| formula | system | method | remark | quadrupole coupling C_Q of ¹⁷O [MHz] |
|---|---|---|---|---|
| amorphous InGaZnO4 | O atom (bonded to 1 In, 2 Ga and 1 Zn; 3.36 Å from the defect) at an O vacancy holding one H (charge +1; as H on metal; the missing O was bonded to 1 In, 1 Ga and 2 Zn; nearest metals Ga at 2.0 Å, Zn at 2.2 Å, Zn at 2.4 Å, In at 3.0 Å and Ga at 3.1 Å) | LAK on r²SCAN geometries | such values missed their lab check; a learned potential made the glass; the sign means little, as η is near 1 | 1.82 |